First-principles data

PBEsol on HSE06 geometries predicts that P incorporated on the O sublattice in monoclinic InGaZnO$_{4}$ (IGZO) [P2/m] (Ga and Zn ordered in rows, charge +2, spin 1/2, on the O site with 2 Ga and 2 Zn at a mean 2.03 Å, about C1 symmetry, nucleus: Zn with 3 O at 1.83 to 1.99 Å and 1 P at 2.30 Å, 2.3 Å from the atom with the most spin) (remark: this charge is never the stable one; the isotropic part lacks core polarization) has a ⁶⁷Zn isotropic hyperfine interaction A$_{iso}$ of 26.1 MHz and an axial component (A∥ − A$_{iso}$)/2 of the ⁶⁷Zn hyperfine tensor of 12.1 MHz.
PBEsol on HSE06 geometries predicts that interstitial O in wurtzite ZnO [P63mc] (charge +1, spin 1/2, about C1 symmetry, nucleus: Zn with 4 O at 1.97 to 1.98 Å, 2.92 Å from the atom with the most spin) (remark: the isotropic part lacks core polarization) has a ⁶⁷Zn isotropic hyperfine interaction A$_{iso}$ of -1.22 MHz and an axial component (A∥ − A$_{iso}$)/2 of the ⁶⁷Zn hyperfine tensor of 0.30 MHz.
HSE06 gives the complex formed by Zn on a lattice site and a Cu interstitial in Si (silicon) (charge +1, spin 1, about C3v symmetry, nucleus: Zn with 4 Si at 2.27 to 2.56 Å and 1 Cu at 2.34 Å, part of the defect, 2.55 Å from the atom with the most spin) (remark: the ground state is unsure; probably depends on the cell's size; rough, as it's sensitive to the k-mesh; the isotropic part lacks core polarization) a ⁶⁷Zn isotropic hyperfine interaction A$_{iso}$ of -8.33 MHz and an axial component (A∥ − A$_{iso}$)/2 of the ⁶⁷Zn hyperfine tensor of -3.66 MHz.